Computed values

| Compound | Space group | Theory | Result |
|---|---|---|---|
| Cl2 Cs1 N2 O6 | P1̄ | HSE06 | theoretical gap of one spin 4.84 eV |
| Al1 Mg5 Sn4 | P4/mmm | r²SCAN | colour CIELAB (L*) 90; colour CIELAB (a*) -1; colour CIELAB (b*) -2; colour CIELAB (C*) 3 |
| Co1 H4 La1 | Cmcm | r²SCAN | theoretical least direct gap 1.03 eV |
| RbCaPO4 | P21/m | r²SCAN | mean Bader charge (Rb) 0.89 e; mean Bader charge (Ca) 1.63 e; mean Bader charge (P) 3.84 e; mean Bader charge (O) -1.59 e |
| Li1 N4 Na3 O12 | R32 | r²SCAN | nearest neighbours (N–O) 1.24 Å; nearest neighbours (Na–O) 2.35 Å; nearest neighbours (Li–O) 2.39 Å |
| As1 O2 V1 | C2/m | HSE06 | sizes of the largest moments within atomic spheres (V) 1.52 μB |
| Lu1 Np1 O4 | P4/mmm | r²SCAN | volume 12.2 Å³/atom |
| La2RhPd | Amm2 | r²SCAN | mean Bader charge (La) 1.33 e; mean Bader charge (Rh) -1.38 e; mean Bader charge (Pd) -1.29 e |
| Sm5Tl3 | I4/mcm | r²SCAN | resistivity times mean free path along worst axis 72.6 ×10⁻¹⁶ Ω m²; spin polarisation of current 18 % |
| Bi1 Br8 Na2 Pb1 | P2/m | r2SCAN+rVV10 | nearest neighbours (Bi–Br) 2.81 Å; nearest neighbours (Pb–Br) 2.83 Å; nearest neighbours (Na–Br) 2.84 Å |
| LaAu2 | P6/mmm | r²SCAN | bulk modulus 84 GPa |
| CdGeAsP | I212121 | r²SCAN | distance to the next valence band 0.10 eV |
| Au6 Ge3 La2 | P6̄2m | r²SCAN | mean Bader basin volume (La) 22.0 Å³; mean Bader basin volume (Au) 23.6 Å³; mean Bader basin volume (Ge) 16.8 Å³ |
| Mo1 Nb1 Pt14 | P4/mmm | r²SCAN | mean interband ε2 from 800 to 2500 nm 82 |
| BaMgZnV2O8 | Iba2 | HSE06 | theoretical band gap 4.80 eV |
| Ca1 Na4 Se6 Si2 | C2 | r²SCAN | energy above hull 0.0 meV/atom; cohesive energy 3.65 eV/atom; density 3.41 g/cm³ |